Computed values

Within ωB97M-V//ωB97X-D3(BJ), the gas-phase dissociative electron attachment e⁻ + SnMe(vinyl) → SnMe⁻ + C2H3 (remark: not checked against measurements) is found to have a thermodynamic threshold energy at 0 K of 1.96 eV.

The reaction Al(acnac)2* + F* → Al vacancy + AlF(acnac)2(g) (acnac = 4-iminopent-2-en-2-olate) at a top Al atom (originally bonded to 3 O and 3 F) on fluorinated α-Al2O3(0001), with 15.3 F per nm² (1.37 nm² cell) was studied in RPBE//r2SCAN+rVV10 (remark: not checked against measurements; a state may be metastable; crowded by its periodic images), where its energy cost of releasing the etch product from the surface into the gas phase equals 0.13 eV.

Within r2SCAN+rVV10//rev-vdW-DF2, the reaction Ti(N(CH3)2)2* → Ti(N(CH3)2)* + N(CH3)2* on Si-terminated C54-TiSi2(111) (remark: the same calculation in rev-vdW-DF2 missed its lab check) is found to have an activation energy (Ea) relative to the adsorbed reactant state of 0.23 eV.

The reaction MoHOBr2* + H2 → MoH2OBr* + HBr on Si(100)-(2×1), with one H on each dimer atom, carrying the product of MoO2Br2 → MoOBr2(H)* + O* (with what it took from the surface in brackets) (simulation cell cross-section 1.18 nm²) was studied in r2SCAN+rVV10 (remark: not checked against measurements), where its Ea from the adsorbed state equals 0.83 eV, its apparent barrier (transition state vs. separated reactants) equals 0.78 eV, its ΔE, separated reactants → adsorbed products equals 0.46 eV, its ΔEr for non-interacting reactants going to non-interacting products equals 0.71 eV and its energy required to desorb the gaseous product equals 0.25 eV.

Within RPBE//rev-vdW-DF2, Co(tmeda)(C2H4) adsorbed on Co(0001) (tmeda: tetramethylethylenediamine) (remark: the same calculation in rev-vdW-DF2 missed its lab check) is found to have a formation energy ΔEf with respect to solid cobalt and gaseous CH4, NH3 and H2 of 10.14 eV.

Within scalar-relativistic r2SCAN, a pair of neutral F and Al atoms in vacuum (Φ = V/VC, with VC the bare-nucleus Coulomb repulsion, lowest electronic state found) (remark: not checked against measurements) is found to have a screening function at r = 0.1 Å of 0.525, a screening function at r = 0.125 Å of 0.461, a screening function at r = 0.15 Å of 0.409, a screening function at r = 0.2 Å of 0.329, a screening function at r = 0.25 Å of 0.265 and a screening function at r = 0.3 Å of 0.212.

the gas-phase reaction Al(GeH3)Cl2 → AlCl2 + GeH3 was studied in a collision-limit estimate on CCSD(T)//PBE0-D3(BJ) (remark: not checked against measurements), where its upper-bound log10 k(p→∞) at 200 °C, with k in s⁻¹ equals -15.0, its upper-bound log10 k(p→∞) at 300 °C, with k in s⁻¹ equals -9.4 and its upper-bound log10 k(p→∞) at 400 °C, with k in s⁻¹ equals -5.5.

Within HSE06-D3(BJ)//r2SCAN+rVV10, gaseous AlHF2 (remark: only r2SCAN+rVV10 has a lab check's verdict) is found to have a dimerisation energy per dimer, negative if bound of -1.97 eV.

The point defect Li_Zr in polar orthorhombic ZrO2 (atoms exchanged with reservoirs of the pure elements) was studied in r2SCAN with HSE06 band edges (remark: not checked against measurements), where its E_form (EF at midgap) equals 6.85 eV and its most stable charge state with the Fermi level at midgap equals -3 e.

Within HSE06 (relaxed in HSE06), N on O's site in amorphous InGaZnO4 of low density (5.24 g/cm³) (remark: a learned potential made the glass; not checked against measurements, and a related check on crystals missed) is found to have an intersite standard deviation of the energy change on filling the oxygen vacancy (per ½N2 consumed, vacant site charge 0, filled site charge -1, εF at the CBM) of 0.54 eV and an intersite standard deviation of the energy change on filling the oxygen vacancy (per ½N2 consumed, vacant site charge +2, filled site charge -1, εF at the CBM) of 0.56 eV.

Within HISS, a technetium atom occupying a gallium lattice site in CuAu-I ordered In₀.₅Ga₀.₅As (P4̄m2) (net magnetization 1 μB (q = +1), 0 μB (q = 0)) (remark: such barriers missed their lab check, and real ones can be far lower) is found to have a classical e⁻ capture barrier (CCD curve crossing, q_initial = +1) of 0.84 eV, a Marcus activation energy for electron capture by the defect in charge state +1 of 0.94 eV, a hole capture barrier Eb (classical, CCD, initial charge state q = 0) of 0.14 eV and a Marcus barrier height for hole trapping at the defect with charge 0 of 0.13 eV.

a single Rh adatom on bare TiC(100) was studied in transition-state theory on RPBE with r2SCAN+rVV10's prefactor (remark: the same calculation in r2SCAN+rVV10 missed its lab check on barriers), where its hopping rate per path in the easiest direction at 25 °C equals 7.2e+08 s⁻¹, its hopping rate per path in the easiest direction at 100 °C equals 4.1e+09 s⁻¹, its hopping rate per path in the easiest direction at 250 °C equals 3e+10 s⁻¹ and its hopping rate per path in the easiest direction at 400 °C equals 8.9e+10 s⁻¹.